Calculated properties

crystal & case & method & mixing energy relative to isostructural Sb$_{2}$Se$_{3}$ and Sb$_{2}$Te$_{3}$ sheets [meV per atom] \\
\hline
Sb4Te5Se & sheet & PBEsol & -2.549 \\